crystal  symmetry  experimental value  theory  remark  E_form [eV atom⁻¹]
Ag2InAsS4  Aem2  -  DFT-r2SCAN  -  -0.3
Cr2Ru5Rh5  Pmmm  -  DFT-r2SCAN  -  0.1
Sn2KAs2  R-3m  -  revTPSS  doubtful: it includes the strain energy of another functional's geometry  -0.3
Mo3TaSe7Te  P3m1  -  SG4  doubtful: it includes the strain energy of another functional's geometry  -0.7
Ga5InFe2Y8  I4/mmm  -  DFT-r2SCAN  -  -0.4
WV2S4Te2  P3m1  -  PET-OMat-S (machine-learned potential)  doubtful: it includes the strain energy of another functional's geometry  -0.5
In2Ga2As3Sb  Fmm2  -  DFT-HSE06  doubtful: it includes the strain energy of another functional's geometry  -0.3
Zn4PbS3Se2  R3m  -  LAK  doubtful: it includes the strain energy of another functional's geometry  -0.9
PdZn2Au  P4/mmm  -  TM  -  -0.4
SnGe2SSe2  P3m1  -  PET-MAD-S 1.6 (machine-learned potential)  doubtful: it relaxed to a cell whose proportions differ from the given one's by over 8%  -0.2
Heusler AlNi2V  -  -  PET-OMat-S (machine-learned potential)  -  -0.4
CaBiS2Br  C2/m  -  MACE-MPA-0 (machine-learned potential)  -  -1.3
Hf4InGa  Cmmm  -  DFT-HSE06  doubtful: it includes the strain energy of another functional's geometry  -0.3
Ru4ZrSc3  C2/m  -  DFT-PBEsol  -  -0.6
alamosite (lead(II) metasilicate)  -  formation enthalpy -273.83 kcal/mol, or -2.3749 eV/atom (alamosite)  DFT-r2SCAN  -  -2.4
Bi8Al3Ga5  Amm2  -  DFT-r2SCAN  -  0.0
Mo2VSi3C6  P3m1  -  DFT-r2SCAN  -  0.0
ZrTaHf  Imma  -  PET-MAD-S 1.6 (machine-learned potential)  -  0.2
Cu4PdSr  P-6m2  -  PET-MAD-S 1.6 (machine-learned potential)  -  -0.2
PdNiAg2Cs2Se4  Pmm2  -  PET-OMat-S (machine-learned potential)  -  -0.4
HfTi3CN3  P4/mmm  -  DFT-HSE06  -  -1.6
NiRu9  P-6m2  -  LAK  doubtful: it includes the strain energy of another functional's geometry  0.1
Ru2Ni3  Immm  -  RPA@r2SCAN  doubtful: it includes the strain energy of another functional's geometry  0.1
Al4AgPtSc2  Amm2  -  DFT-r2SCAN  -  -0.7